Task: estimate the PET-OMat-S (machine-learned potential) result for SnSi₆Ge₇ (space group R3) (remark: without LO-TO splitting).
Answer: highest phonon wavenumber at q = 0 (without LO–TO splitting) 391 cm⁻¹